Simulation summary

When a (110)-oriented film of ZnPdLa3 (about 10 Å thick (on the ordered crystal's own axes), with Y for the outermost La) is calculated with DFT-r2SCAN, the electron work function is 3.01 eV. We ran WC on tetragonal LaMg5Sr4(1 1 0) surface [P4/mmm, No. 123] (11.5 Å film) and found that its electron work function is 1.59 eV. We ran SCAN+rVV10 on tetragonal Cu4PtRh(1 0 1) surface [P4/mmm, No. 123] (10.5 Å film) and found that its electron work function is 4.86 eV. We ran BEEF-vdW on a (110)-oriented film of Ag7Pt3 (about 9 Å thick ({111} on the underlying cubic axes), with Cu for the outermost Ag) and found that its electron work function is 5.11 eV. We ran DFT-PBEsol on a (100)-oriented film of CoScC2 (about 12 Å thick, with Ni for the outermost Co) and found that its electron work function is 3.79 eV. We ran DFT-HSE06 on hexagonal V4GeSiN2(11-20) surface [P-6m2, No. 187] (4.4 Å film) and found that its electron work function is 4.08 eV. We ran HSE12s on hexagonal MoVN2(11-20) surface [P-6m2, No. 187] (8.4 Å film) and found that its electron work function is 4.68 eV. We ran HISS+SOC on a (110)-oriented film of ZnRhRuTi (about 9 Å thick, with Ir for the outermost Rh) and found that its electron work function is 4.72 eV. We ran optPBE-vdW on the (110) surface of K2OsBr6 [C2/m] (11.7 Å film) and found that its electron work function is 5.43 eV. We ran DFT-r2SCAN on a (110)-oriented film of MoWGe4 (about 9 Å thick, with V for the outermost Mo) (remark: doubtful) and found that its electron work function is 4.28 eV. We ran DFT-HSE06 on tetragonal Cr2LaP2(1 0 1) surface [I4/mmm, No. 139] (10.7 Å film) (remark: doubtful) and found that its electron work function is 4.23 eV. We ran mBEEF on a (11-20)-oriented film of Al2AgAu2Sr (about 9 Å thick, with Mg for the outermost Ag) and found that its electron work function is 4.00 eV. We ran DFT-r2SCAN on a (101) film of Fe6Co2N (about 8 Å thick (on the ordered crystal's own axes), with Mn for the outermost Co) and found that its electron work function is 4.27 eV. We ran r2SCAN+rVV10 on the (100) surface of MoP2 [Cmc21] (7.8 Å film) and found that its electron work function is 4.35 eV. When tetragonal Ga2Ti2Mg(1 0 0) surface [P4/mbm, No. 127] (10.4 Å film) is calculated with DFT-PBEsol, the electron work function is 3.80 eV. We ran DFT-PBEsol on hexagonal AlNiGd(10-10) surface [P-62m, No. 189] (5.9 Å film) and found that its electron work function is 2.89 eV.